DFT results

PW91 run on Ni3Zn3GaBi (Amm2) finished: N(E) within ~0.2 eV of EF = 0.473 states/eV per atom
PET-OMat-S (machine-learned potential) run on ordered AlP0.6As0.4 (Cm, #8) finished: atomic volume = 21.9 A^3/atom
PBE+D3(BJ) run on NbReSe2Te2 (P3m1, #156) finished: atomic volume = 22.3 A^3/atom
PBE+U run on Sr2NiSn3O9 (Fmm2) finished: largest single-site spin moment (m_max) = 1.790 Bohr magnetons
PET-OMAD-S+D3(BJ) (machine-learned potential) run on Sc2InN3 (Immm), -1% uniaxial strain along [010] finished: strain-induced change in total energy = 1.125 meV atom⁻¹, σ (uniaxial, tension positive) = -3.195 GPa
SCAN run on K2PtC2 (P-3m1, #164) (remark: doubtful) finished: direction-averaged hole mass mh (harmonic mean) = 0.415 m_e
TPSS run on ordered Hf1.5Zr0.5N (Amm2, #38), +2.4% strain applied along the [001] axis finished: N(E) within ~0.2 eV of EF = 0.429 states/eV per atom
PET-MAD-S 1.6 (machine-learned potential) run on Ti2ZrMoC4 (P2/m) finished: GH = 160.4 GPa, E_Hill = 397.4 GPa, ν (Hill average) = 0.239, longitudinal sound speed in the polycrystalline material = 8.603 km/s, vt (polycrystal) = 5.040 km/s, θD^el = 750.8 K